Computed values

crystal; system; method; remark; result
MoOBr3* on the Si-terminated hexagonal MoSi2(10-11) surface; -; rev-vdW-DF2; "the surface itself rearranges; some starts fell apart, so it may be short-lived"; "zero-point energy change on adsorption 0.02 eV; net Bader charge on the adsorbate -1.97 e; work function change on adsorption (one adsorbate per 1.07 nm²) -0.08 eV; highest harmonic wavenumber of the adsorbate 600 cm-1"
cyclo-CH(SiH3)CHCHCHCH adsorbed on the Co/Si-terminated CoSi(100) surface; -; rev-vdW-DF2; some starts fell apart, so it may be short-lived; "zero-point energy change on adsorption -0.01 eV; net Bader charge on the adsorbate -0.17 e; work function change on adsorption (one adsorbate per 1.17 nm²) -0.36 eV; highest harmonic wavenumber of the adsorbate 3110 cm-1"
SiF2(ads) on Mo(110); -; rev-vdW-DF2; -; "zero-point energy change on adsorption 0.04 eV; net Bader charge on the adsorbate -0.46 e; work function change on adsorption (one adsorbate per 1.12 nm²) 0.37 eV; highest harmonic wavenumber of the adsorbate 839 cm-1"
Al(CH2CHCH2)Cl2/CoAl(110) with mixed Al/Co termination; -; rev-vdW-DF2; some starts fell apart, so it may be short-lived; "zero-point energy change on adsorption 0.02 eV; net Bader charge on the adsorbate -0.20 e; work function change on adsorption (one adsorbate per 0.91 nm²) 0.32 eV; highest harmonic wavenumber of the adsorbate 3054 cm-1"
Al(C2H5)2F* on Al-terminated Al3Ti(110); -; rev-vdW-DF2; some starts fell apart, so it may be short-lived; "zero-point energy change on adsorption 0 eV; net Bader charge on the adsorbate -0.64 e; work function change on adsorption (one adsorbate per 1.4 nm²) 0.07 eV; highest harmonic wavenumber of the adsorbate 2995 cm-1"
NHNH(ads) on Ir(111); -; rev-vdW-DF2; -; "zero-point energy change on adsorption 0.09 eV; net Bader charge on the adsorbate -0.17 e; work function change on adsorption (one adsorbate per 1.03 nm²) -1.18 eV; highest harmonic wavenumber of the adsorbate 3341 cm-1"
MoO2Br2* on Si-terminated Mo3Si(110); -; rev-vdW-DF2; -; "zero-point energy change on adsorption 0.02 eV; net Bader charge on the adsorbate -2.66 e; work function change on adsorption (one adsorbate per 1.35 nm²) 0.41 eV; highest harmonic wavenumber of the adsorbate 623 cm-1"
SiH3CH3 adsorbed on Sc/Si-terminated ScSi(010) (axes c < a < b); -; rev-vdW-DF2; -; "zero-point energy change on adsorption -0.02 eV; net Bader charge on the adsorbate -0.81 e; work function change on adsorption (one adsorbate per 1.16 nm²) 0.57 eV; highest harmonic wavenumber of the adsorbate 3018 cm-1"
TaI3 adsorbed on N-terminated ε-TaN(10-11); -; rev-vdW-DF2; some starts fell apart, so it may be short-lived; "zero-point energy change on adsorption 0.02 eV; net Bader charge on the adsorbate -0.13 e; work function change on adsorption (one adsorbate per 1.12 nm²) -0.17 eV; highest harmonic wavenumber of the adsorbate 190 cm-1"
AlH(N(CH3)2)2 adsorbed on Al-terminated RuAl(100); -; rev-vdW-DF2; -; "zero-point energy change on adsorption 0.07 eV; net Bader charge on the adsorbate -0.53 e; work function change on adsorption (one adsorbate per 1.07 nm²) -0.63 eV; highest harmonic wavenumber of the adsorbate 3009 cm-1"
AlH2Br adsorbed at the Al-terminated γ-TiAl(110) surface; -; rev-vdW-DF2; a bond is so stretched that an adsorbate may be little more than its pieces; "zero-point energy change on adsorption 0.07 eV; net Bader charge on the adsorbate -1.37 e; work function change on adsorption (one adsorbate per 1.37 nm²) 0.35 eV; highest harmonic wavenumber of the adsorbate 1345 cm-1"
Al(C2H5)2(CH3)* on Al-terminated Al3Ta(110); -; rev-vdW-DF2; -; "zero-point energy change on adsorption 0.03 eV; net Bader charge on the adsorbate -0.98 e; work function change on adsorption (one adsorbate per 1.4 nm²) -0.28 eV; highest harmonic wavenumber of the adsorbate 2993 cm-1"
adsorbed HI on β-phase Mo2N(001) with a mixed Mo–N termination; -; rev-vdW-DF2; -; "zero-point energy change on adsorption 0 eV; net Bader charge on the adsorbate -0.17 e; work function change on adsorption (one adsorbate per 1.08 nm²) -0.14 eV; highest harmonic wavenumber of the adsorbate 1406 cm-1"
AlI/RhAl(110) with mixed Al/Rh termination; -; rev-vdW-DF2; -; "zero-point energy change on adsorption 0.04 eV; net Bader charge on the adsorbate 0.91 e; work function change on adsorption (one adsorbate per 1.01 nm²) 0.15 eV; highest harmonic wavenumber of the adsorbate 444 cm-1"
HCN(ads) on Ru(10-15); -; rev-vdW-DF2; -; "zero-point energy change on adsorption 0.05 eV; net Bader charge on the adsorbate -0.90 e; work function change on adsorption (one adsorbate per 1.35 nm²) -0.10 eV; highest harmonic wavenumber of the adsorbate 2927 cm-1"
SiI2 adsorbed on Ni/Si-terminated NiSi(010) (axes b < a < c); -; rev-vdW-DF2; -; "zero-point energy change on adsorption 0.04 eV; net Bader charge on the adsorbate -0.26 e; work function change on adsorption (one adsorbate per 1.16 nm²) -0.23 eV; highest harmonic wavenumber of the adsorbate 342 cm-1"
Ti(CH3)Cl3 on the Si-terminated C49-TiSi2(021) surface (a < c < b); -; rev-vdW-DF2; -; "zero-point energy change on adsorption 0.02 eV; net Bader charge on the adsorbate -0.11 e; work function change on adsorption (one adsorbate per 1.36 nm²) -0.21 eV; highest harmonic wavenumber of the adsorbate 3027 cm-1"
SiH3CH3 adsorbed on Si-terminated ZrSi2(021) (axes c < a < b); -; rev-vdW-DF2; -; "zero-point energy change on adsorption 0.02 eV; net Bader charge on the adsorbate -0.04 e; work function change on adsorption (one adsorbate per 0.92 nm²) -0.55 eV; highest harmonic wavenumber of the adsorbate 3027 cm-1"
AlI3/Al3Sc(111) with mixed Al/Sc termination; -; rev-vdW-DF2; -; "zero-point energy change on adsorption 0 eV; net Bader charge on the adsorbate -0.93 e; work function change on adsorption (one adsorbate per 1.16 nm²) 0.19 eV; highest harmonic wavenumber of the adsorbate 284 cm-1"
SiH3F* on Si-terminated Mo5Si3(110); -; rev-vdW-DF2; -; "zero-point energy change on adsorption 0 eV; net Bader charge on the adsorbate -0.37 e; work function change on adsorption (one adsorbate per 1.01 nm²) 0.07 eV; highest harmonic wavenumber of the adsorbate 2149 cm-1"
NHCHCHNH/NiAl(110) with mixed Al/Ni termination; -; rev-vdW-DF2; -; "zero-point energy change on adsorption 0.05 eV; net Bader charge on the adsorbate -1.66 e; work function change on adsorption (one adsorbate per 0.94 nm²) -1.02 eV; highest harmonic wavenumber of the adsorbate 3352 cm-1"
CpH adsorbed on Si-terminated NbSi2(10-12); -; rev-vdW-DF2; -; "zero-point energy change on adsorption 0.05 eV; net Bader charge on the adsorbate -1.22 e; work function change on adsorption (one adsorbate per 1.53 nm²) -0.56 eV; highest harmonic wavenumber of the adsorbate 3108 cm-1"
HN(CH3)2(ads) on Rh(111); -; rev-vdW-DF2; -; "zero-point energy change on adsorption 0.06 eV; net Bader charge on the adsorbate 0.17 e; work function change on adsorption (one adsorbate per 1.01 nm²) -1.13 eV; highest harmonic wavenumber of the adsorbate 3299 cm-1"
Al(CH2CHCH2)(CH3)2 adsorbed on Al/Ir-terminated IrAl(110); -; rev-vdW-DF2; some starts fell apart, so it may be short-lived; "zero-point energy change on adsorption 0.05 eV; net Bader charge on the adsorbate 0.25 e; work function change on adsorption (one adsorbate per 1.02 nm²) -0.65 eV; highest harmonic wavenumber of the adsorbate 3061 cm-1"
SiH2Cl2(ads) on W(110); -; rev-vdW-DF2; some starts fell apart, so it may be short-lived; "zero-point energy change on adsorption -0.04 eV; net Bader charge on the adsorbate -0.80 e; work function change on adsorption (one adsorbate per 1.14 nm²) 0.12 eV; highest harmonic wavenumber of the adsorbate 1600 cm-1"
P(CH3)3 adsorbed on Cu(111); -; rev-vdW-DF2; -; "zero-point energy change on adsorption 0.04 eV; net Bader charge on the adsorbate 0.21 e; work function change on adsorption (one adsorbate per 0.9 nm²) -1.31 eV; highest harmonic wavenumber of the adsorbate 3021 cm-1"
CH2CCHCCH adsorbed on Si-terminated PtSi(011) (axes b < a < c); -; rev-vdW-DF2; -; "zero-point energy change on adsorption 0.1 eV; net Bader charge on the adsorbate -1.27 e; work function change on adsorption (one adsorbate per 1.58 nm²) -0.33 eV; highest harmonic wavenumber of the adsorbate 3102 cm-1"
Ni(iPr-dad)2 adsorbed on Ni(111); iPr-dad: 1,4-diisopropyl-1,4-diazabutadiene; rev-vdW-DF2; -; "zero-point energy change on adsorption -0.11 eV; net Bader charge on the adsorbate -0.26 e; work function change on adsorption (one adsorbate per 1.32 nm²) -1.90 eV; highest harmonic wavenumber of the adsorbate 3074 cm-1"
SiCl3I adsorbed on Si-terminated TiSi(210) (axes b < c < a); -; rev-vdW-DF2; -; "zero-point energy change on adsorption 0.01 eV; net Bader charge on the adsorbate -0.12 e; work function change on adsorption (one adsorbate per 0.97 nm²) -0.24 eV; highest harmonic wavenumber of the adsorbate 572 cm-1"
CH3CHCHC(CH3)O adsorbed on Co/Si-terminated CoSi2(110); -; rev-vdW-DF2; -; "zero-point energy change on adsorption 0.04 eV; net Bader charge on the adsorbate -1.44 e; work function change on adsorption (one adsorbate per 1.21 nm²) -0.47 eV; highest harmonic wavenumber of the adsorbate 3037 cm-1"
AlCl adsorbed on Al-terminated θ-CuAl2(001); -; rev-vdW-DF2; -; "zero-point energy change on adsorption 0.03 eV; net Bader charge on the adsorbate -0.38 e; work function change on adsorption (one adsorbate per 1.46 nm²) 0.21 eV; highest harmonic wavenumber of the adsorbate 289 cm-1"
C2H2 adsorbed on Ni-terminated δ-Ni2Si(100) (axes b < a < c); -; rev-vdW-DF2; -; "zero-point energy change on adsorption 0.09 eV; net Bader charge on the adsorbate -1.33 e; work function change on adsorption (one adsorbate per 1.05 nm²) -0.35 eV; highest harmonic wavenumber of the adsorbate 3032 cm-1"